{"compound": "ordered Hf0.5Zr0.5Au", "space_group": "Pmmm, orthorhombic", "method": "PBEsol+SOC", "computed band gap [eV]": 0.00}
{"compound": "chalcopyrite silver indium disulfide", "system": "under +1.5% shear between [100] and [001]", "method": "hybrid DFT (HSE06)", "computed band gap [eV]": 1.52, "observed": "unstrained AgInS2 (chalcopyrite, I-42d): band gap 1.91 eV (300 K, direct, photoconductivity)"}
{"compound": "Ti4GeC2S", "space_group": "P-6m2, hexagonal", "method": "hybrid DFT (HSE06)", "computed band gap [eV]": 0.00}
{"compound": "face-centered cubic gold", "system": "+1.5% [001] uniaxial strain", "method": "HISS", "computed band gap [eV]": 0.00, "observed": "unstrained Au (Fm-3m): band gap 0 eV (a metal, no gap)"}